Task: estimate the r²SCAN+rVV10 result for a Si atom (in CH3ClSi; bonded to C and Cl, and to O and Ru of the surface) of reacted SiMeCl3 (split into CH3ClSi (on O and Ru) and 2 × Cl (on Ru)) on (2×2)-O/Ru(0001) (0.25 ML, hcp hollow) (adsorbate coverage of 0.99 per nm²) (remark: other products may be lower).
Answer: interatomic distance between bonded Si and C atoms 1.85 Å, interatomic distance between bonded Si and Cl atoms 2.24 Å, interatomic distance of the Si-O bond (adsorbate to substrate) 1.66 Å, interatomic distance of the Si-Ru bond (adsorbate to substrate) 2.34 Å and height above the topmost non-hydrogen atom of the adsorbate-free surface 0.9 Å

Q: What does HSE06 hybrid DFT give for C on N's site with added H near the interface of Si3N4 on the polar faces of GaN (depth 3.9 Å in the GaN, Ga-polar (0001) face against Si3N4, interface 1) (remark: one site in one model; shallow levels aren't counted)?
A: The lowest-energy charge state over the entire GaN bandgap is 0.00 e.

Q: What does harmonic transition-state theory on r²SCAN+rVV10//rev-vdW-DF2 give for the reaction Mo(PhEt)2* → Mo(PhEt)* + PhEt* on Mo(110) precovered with 9.1 CO per nm² (1.75 nm² cell, PhEt: ethylbenzene) (remark: the same calculation in rev-vdW-DF2 missed its lab check on clean surfaces' barriers; the path may rise further; any barrier to entering the layer is left out; only an estimate, as no saddle converged; may be too fast, as any rise to the separated fragments isn't counted)?
A: The log10 of the reactive sticking probability at 300 °C, assuming no blocking by the layer is 0.0.

Q: What does harmonic transition-state theory on optB88-vdW//rev-vdW-DF2 give for CH3O(a) → CH3(a) + O(a) on the Si-terminated (110) face of Mo5Si3 (remark: the same calculation in rev-vdW-DF2 missed its lab check on barriers)?
A: The decadic logarithm of the forward rate coefficient in s⁻¹ at 200 °C is 2.0, the decadic logarithm of the forward rate coefficient in s⁻¹ at 300 °C is 4.2, the decadic logarithm of the forward rate coefficient in s⁻¹ at 400 °C is 5.8 and the log10 of the site-normalized backward rate constant in s⁻¹ at unit coverages, 300 °C is -4.4.

Q: What does PBEsol + Landauer transport give for Si at the fcc Cu Σ13(510)[001] STGB (replacing Cu, 1.02 solute atoms per nm²) (remark: the same calculation in r2SCAN missed its lab check on pure metals' clean boundaries; may not be converged)?
A: The added area-specific resistance vs. the undoped boundary is 0.046 fΩ m², the area-specific resistance is 0.158 fΩ m², the mean probability of electron backscattering at the interface is 15.2 % and the Landauer conductance per unit cross-sectional area is 0.9613 ×10¹⁵ S/m².

Q: What does PBEsol on HSE06 geometries give for a tungsten atom occupying a gallium lattice site in GaInO4Zn in P2/m, #10 (Ga and Zn ordered in rows, charge +2, spin 1/2, about Cs symmetry, nucleus: W with 5 O at 1.84 to 2.11 Å, part of the defect and with the most spin) (remark: transition-metal guests' couplings missed their lab check; sensitive to the k-mesh; the orbital term is left out, and may be large; the isotropic part lacks core polarization)?
A: The axial hyperfine parameter b for ¹⁸³W (with A∥ = a + 2b) is -25.7 MHz.

Q: What does PBE0-D3(BJ)//ωB97X-D3(BJ) give for an intermediate species in the vapor-phase ligand exchange of IrCl(CO)3 with AlI3 producing IrI(CO)3 and AlClI2 (off-pathway species, S = 0, with both reactant-side and product-side bonds) (remark: not checked against measurements)?
A: The 298 K enthalpy referenced to the isolated reactants is -108.5 kJ mol⁻¹.

Task: estimate the harmonic transition-state theory on RPBE//rev-vdW-DF2 result for the step N2O* → NO* + N* on hfac-precovered Ir(111) (1.9 hfac/nm²) (1.61 nm² cell, hfac: hexafluoroacetylacetonate) (remark: the barrier may be far too high, as the top wasn't joined to the reactant; no saddle, as the path falls straight to the products; the reactant is unbound in this method, so this means little).
Answer: decadic logarithm of the forward rate coefficient in s⁻¹ at 200 °C 13.0, decadic logarithm of the forward rate coefficient in s⁻¹ at 300 °C 13.1 and decadic logarithm of the forward rate coefficient in s⁻¹ at 400 °C 13.1

Task: estimate the HSE06 ΔSCF on r²SCAN+rVV10 geometries result for an Al atom (bonded to 3 C, and to O of the surface) of intact adsorbed AlEt3 on clean m-ZrO2(-111) (adsorbate coverage of 0.75 per nm²) (remark: its lab check passed, but had no case like this; its calibration, in a metal, may not carry over).
Answer: Al 2p3/2 core-level binding energy (CLBE, from the surface's pre-adsorption vacuum level, aligned to one measured peak) 77.12 eV

Task: estimate the r2SCAN meta-GGA result for a beryllium atom occupying an aluminum lattice site in corundum (Al2O3) (net magnetization 2 μB (q = +1), 1 μB (q = 0)) (remark: this method missed its lab check).
Answer: donor level (+1/0) above Ev 0.21 eV and donor level (+1/0) below Ec 6.94 eV

Task: estimate the HSE06 ΔSCF on r²SCAN+rVV10 geometries result for a Si atom (in Cl4Si2; bonded to 3 Cl and Si) of the adsorbed product of the step N-Si(SiCl3)Cl2* + H → N-Si(SiCl3)Cl* + HCl (earlier: Si2Cl6 binds at N-H and loses Cl as HCl; SiCl3 = trichlorosilyl) on (0001)-oriented β-Si3N4 with surface concentrations of 6.0 × 10¹⁴ NH2/cm² and 6.0 × 10¹⁴ NH/cm² (adsorbate coverage of 0.67 per nm²) (remark: not checked against measurements; the product may have lower forms).
Answer: Si 2p3/2 core-level shift (CLS) from the line of Si with bonds to 3 Cl and to Si in gas-phase Si2Cl6 -2.09 eV

Task: estimate the harmonic transition-state theory on optB88-vdW//rev-vdW-DF2 result for the reaction BH3* → BH2* + H* on Rh(211) precovered with 1.7 acac per nm² (1.78 nm² cell, acac: acetylacetonate) (remark: the same calculation in rev-vdW-DF2 missed its lab check on clean surfaces' barriers; any barrier to entering the layer is left out).
Answer: log10 of the reactive sticking probability at 300 °C, assuming no blocking by the layer 0.0

Task: estimate the rev-vdW-DF2//r²SCAN+rVV10 result for the reaction In-O-H* + SiMe3(NMe2) → In-O-SiMe3* + HNMe2 (next cycle's ligand exchange; following O-H* + InMe3 → O-InMe2* + CH4 and then O-InMe2* + H2O → O-InMe(OH)* + CH4 and then O-InMe(OH)* + H2O → O-In(OH)2* + CH4; the grafted In is bonded to one O and one OH of the surface) on α-cristobalite SiO2(101) with 4.9 single silanols per nm² (1.63 nm² cell) (remark: r2SCAN+rVV10 missed its lab check on barriers; a higher saddle may lie on the way; a lower path may exist; the saddle covers only a later part of the step; the saddle covers only part of the step; the starting surface has a lower form).
Answer: back-reaction barrier from the surface-bound products 1.36 eV

Task: estimate the RPBE-D3//r²SCAN+rVV10 result for NH2 on amorphous Ta2O5 with 4.7 OH/nm² (0.79 intact molecules per nm²) (remark: not checked against measurements; one small patch, and a learned potential made the glass; the surface is metastable, as it has a lower form; at best metastable, as a reacted form is lower in r2SCAN+rVV10).
Answer: adsorbate binding energy Eb (more negative = stronger binding) -0.90 eV

Task: estimate the r2SCAN meta-GGA result for the nitrogen vacancy neighboring interstitial hydrogen in wurtzite GaN (charge state +2) (remark: the H fills the vacancy).
Answer: ⟨q_Bader⟩ over 3 Ga atoms at 2.1 Å from the defect centre 1.52 e, Bader effective charge of an individual Ga atom at a distance of 2.4 Å from the defect center 1.53 e, ⟨q_Bader⟩ over 3 N atoms at 3.1 Å from the defect centre -1.59 e, ⟨q_Bader⟩ over 8 N atoms at 3.2 Å from the defect centre -1.59 e, Bader effective charge of an individual Ga atom at a distance of 3.2 Å from the defect center 1.63 e and Bader effective charge of an individual N atom at a distance of 3.3 Å from the defect center -1.60 e

Task: estimate the HSE06 hybrid DFT result for Al on Si's site next to P on Si's site in Si2N2O in Cmc21 (charge -1, spin 1/2, about C1 symmetry, nucleus: Si with 1 O at 1.62 Å and 3 N at 1.70 to 1.72 Å, 3.03 Å from the atom with the most spin) (remark: this charge is never the stable one; the isotropic part lacks core polarization).
Answer: Fermi-contact hyperfine coupling a for silicon-29 7.70 MHz and ²⁹Si dipolar hyperfine coupling T (A∥ = a_iso + 2T) -1.53 MHz

Q: What does r²SCAN+rVV10 give for monolayer MoS2, after adsorbing 5.7 H per nm² (1.40 nm² cell) (remark: a rebuilt layer, which a real surface needn't reach; its electronic state is in doubt)?
A: The average Bader charge on surface Mo atoms with 1 added H, after surface modification is 1.23 e.

Q: What does PBEsol on HSE06 geometries give for a zirconium atom occupying a hafnium lattice site neighboring the oxygen vacancy in HfO2 in Pca21, #29 (charge -1, spin 1/2, on the O site with 4 Hf at a mean 2.18 Å, about C1 symmetry, nucleus: Zr with 6 O at 2.10 to 2.42 Å, part of the defect and with the most spin) (remark: the electron may be partly the host's own)?
A: The ∫(ρ↑ − ρ↓) dV over the atom's Voronoi cell is 0.326 electrons.

Task: estimate the ωB97X-D3(BJ) result for the gas-phase Al(CH3)2Cl + BCl3 ligand-exchange product complex before dissociation into Al(CH3)Cl2 and BCl2CH3 (spin singlet).
Answer: entropy relative to the separated reactants at 298 K and 1 bar -180.1 J/(mol K), Al–Cl distance for the extra bond between the two reactants 2.26 Å, Al-Cl Mayer bond order (extra bond between the reactants) 0.69 and Hirshfeld partial charge summed over the first reactant's atoms 0.00 e

Task: estimate the DD-PBE0 on HSE06 geometries result for a vanadium atom occupying a silicon lattice site neighboring a carbon interstitial in 4H-CSi in P63mc, #186 (4H polytype, charge 0, spin 1/2, on the quasi-cubic site of Si, about Cs symmetry, nucleus: V with 5 C at 1.87 to 2.04 Å, part of the defect and with the most spin) (remark: not checked against measurements).
Answer: ⁵¹V quadrupolar coupling constant 7.64 MHz

Q: What does rev-vdW-DF2 give for hydrogen transfer from adsorbed CH2 to the Si-terminated HfSi(210) surface (b < c < a setting) to form adsorbed CH?
A: The d(C–H) at the transition state for the bond being cleaved is 1.73 Å, the absolute value of the transition-state imaginary frequency, frozen slab is 1089 1/cm, the transition-state net Bader charge of the adsorbate is -1.64 e and the change in forward activation energy on including zero-point energy is -0.13 eV.

Q: What does r²SCAN+rVV10 give for the band of the umbrella of GeH3 bonded to Ge (2 modes per cell) at the reacting site after the step Ge2H6(g) → GeH3* + GeH3* (at the two atoms of one dimer (bare Ge and bare Ge)) on otherwise hydrogen-saturated 2×1 germanium (001) surface (cell area 2.6 nm²) (remark: not checked against measurements; the product may have lower forms)?
A: The IIR per cell (E ⊥ surface) is 180 km/mol.

Q: What does optB88-vdW//rev-vdW-DF2 give for Sc(Me-amd)Cp2 adsorbed on Al/Sc-terminated Al3Sc(111) precovered with 10.3 Sc per nm² (2.03 nm² cell, Me-amd: N,N'-dimethylacetamidinate) (remark: the same calculation in rev-vdW-DF2 missed its lab check on clean surfaces; the program warned about an electronic state; an adsorbate's ring lies on the surface, and has nearly left its metal; an adsorbed state may be short-lived; it may split as it lands; it binds differently on the clean surface)?
A: The weakening of adsorption relative to the clean surface (positive if weaker) is -2.94 eV.

Task: estimate the r²SCAN+rVV10 result for the reaction Zr(OCH3)2* + F* + CH3OH(g) → Zr(OCH3)3* + HF(g) at a top Zr atom (originally bonded to 6 F) on amorphous ZrF4 (a-ZrF4) (1.39 nm² surface cell) (remark: not checked against measurements; a state may be metastable; one site of one small amorphous model).
Answer: reaction energy of the ligand uptake step 0.29 eV

Task: estimate the HSE06 hybrid DFT result for an N dangling bond (backed by two Si) with added H near the interface of Si3N4 on Si(001) (0.1 Å into the amorphous Si3N4 from interface 2) (remark: one site in one model; a lower structure may be missing; not checked against measurements).
Answer: energy gained by binding H, relative to interstitial H 4.3 Å into a-Si3N4, for EF at the Si valence-band edge 1.98 eV, hydrogen binding energy relative to the interstitial 4.3 Å inside amorphous Si3N4, with the Fermi level at the middle of the Si band gap (positive if bound) 2.04 eV and E_bind(H) referenced to H interstitial 4.3 Å deep in a-Si3N4, EF = EC of Si, positive for binding 1.87 eV

Q: What does a collision-limit estimate on CCSD(T)//PBE0-D3(BJ) give for the gas-phase reaction NiCl2(thf) → NiCl2 + THF (thf: tetrahydrofuran) (remark: not checked against measurements; the program warned about an electronic state)?
A: The log10 k∞ (s⁻¹), upper bound, 200 °C is 5.1, the log10 k∞ (s⁻¹), upper bound, 300 °C is 7.2 and the log10 k∞ (s⁻¹), upper bound, 400 °C is 8.7.

Task: estimate the PBEsol on HSE06 geometries result for a calcium atom occupying an aluminum lattice site neighboring a titanium atom occupying an aluminum lattice site in 2H-AlN (charge +1, spin 1/2, about C1 symmetry, nucleus: Ca with 5 N at 2.16 to 2.84 Å, part of the defect, 2.21 Å from the atom with the most spin) (remark: the isotropic part lacks core polarization).
Answer: ⁴³Ca Fermi contact coupling 4.20 MHz and anisotropic ⁴³Ca hyperfine constant b (A∥ = a + 2b) -8.90 MHz

Q: What does LC-ωPBE-D3(BJ)/SMD//B3LYP-D4 give for the aqueous cleavage of the Si-C bond of Si(OH)3-CH3 (a cluster model of a low-k organosilicate) by F⁻ (6 further explicit waters, etchant at 1 mol/L, associative path) (remark: this method missed its lab check)?
A: The activation free energy at 25 °C (largest rise from the reactants or any earlier minimum) is 164.1 kJ mol⁻¹ and the log₁₀(k_TST/s⁻¹) per bond (25 °C, [etchant] = 1 M) is -16.0.

Q: What does PBEsol on r²SCAN+rVV10 geometries give for a short-circuited Ru(0001)/Hf0.5Zr0.5O2(111)/Ru(0001) capacitor with a polar Pca2_1 film (6 cation planes thick, ordered alloy, hcp Ru strained to fit the film, abrupt single-domain model, polarization counted from cubic fluorite, with Sn in place of all the outermost cations at its top interface, polarized away from the top interface) (remark: not checked against measurements; the film became distorted at an interface)?
A: The Φn(top interface) − Φn(stoichiometric top interface) is 0.63 eV.

Task: estimate the ωB97M-V/SMD//B3LYP-D4 result for the third intermediate in the aqueous oxidation of the Al-P bond of Al(OH)2(H2O)-PH2 (a cluster model of AlP) by H2O2 (3 further explicit waters, etchant at 1 mol/L, multistep oxidation; at this point: with the bond whole and a new group other than water on the metal).
Answer: Wiberg bond index (WBI) for the Al-P bond to the departing group 0.34, IAO charge on the central Al atom 1.40 e and IAO atomic charge on the departing P atom 0.18 e

Task: estimate the r²SCAN ΔSCF on HSE06 geometries result for an O atom (bonded to 1 H at 1.02 Å, 1 Ga at 1.84 Å and 1 Hf at 2.15 Å; bonded to the added H; at the interface) at an O vacancy with added 2 H (charge +4; 1.8 Å into the amorphous HfO2 from the interface) in a stack of a-HfO2/a-InGaZn4O7 stack (remark: atoms' shifts narrowly missed their lab check; one small model of the interface; includes a wider rearrangement of the stack; the passivant doesn't stay bonded at the defect).
Answer: core-level O 1s binding-energy shift (relative to the mean line inside the atom's own layer without the defect) 2.45 eV

Q: What does rev-vdW-DF2 give for Cp adsorbed on Al-terminated D023-ZrAl3(110)?
A: The net charge of the adsorbed species by Bader analysis is -0.78 e, the Δφ on adsorption at 1.47 nm² per adsorbate is -0.16 eV and the highest-frequency harmonic mode of the adsorbate is 3133 1/cm.